Simulation summary

According to r2SCAN+rVV10, the reaction SiH2* → Si* + H2(g) (elimination from an adsorbed fragment; the group's H leaves with one of its own H atoms) bridging the two atoms of one dimer (Ge and Ge) on otherwise clean germanium (001)-(2×1) surface (2.56 nm² surface cell) has a zero-point correction to the reaction energy (to the separated products) of -0.15 eV.